DFT results

With PBE+D3(BJ), we obtain for a nanosheet of 4H-tin disulfide (1 monolayer) an ionization energy of 6.7 eV. Measurements on SnS2 (P-3m1) find an ionisation energy of 6.44 eV (single crystal, 300 K, slight surface contamination, possible band bending, XPS).
With PET-MAD-S 1.6 (machine-learned potential), we obtain for the GaAgNBr(11-20) surface [R3m] (t_film = 6.7 Å) a surface energy of 0.4 J/m2.
With PBE, we obtain for the W2Ti(010) surface [Cmmm] (t_film = 13.5 Å) a work function of 4.5 eV.
Calculations on the ScTe2Sb3Se(11-20) surface [R3m] (t_film = 4.2 Å) with r2SCAN+D3(BJ)-ATM (remark: doubtful: it includes the strain energy of another functional's geometry) yield a surface energy of 0.1 J/m2.
Calculations on a (111) slab of ceria (CeO2) (t_film = 9.5 Å) with PBE yield an electron affinity of 4.5 eV. As measured, CeO2 (Fm-3m) has an electron affinity of 4 eV (from conduction band minimum versus vacuum).
With HSE06, we obtain for C(N) (next to 3 Ge) in Zr3Ge3N8 [R3] (1 out of 16) a calculated widest gap near the Fermi level of 2.060 eV, a calculated gap between filled and empty levels of 2.060 eV, a net spin moment of the cell of 1 μB and a largest spin moment on one atom of 0.431 μB.
Calculations on a (010) slab of silver(III) oxide (Ag2O3) [Fdd2] (t_film = 6.5 Å) with r²SCAN yield an ionization energy of 6.8 eV.
With r²SCAN, we obtain for neutral Cu(Ga) in AlGaCu [F-43m] (periodic cell with 24 atoms) a density of states within about 0.4 eV of the Fermi level of 0.278 states/eV per atom.